[r2SCAN+rVV10] Ge2AsTe4 in C2/m, (100) surface, ending in half a plane of As over 2 Te: Δz of surface As (positive away from the slab center) = -0.37 Å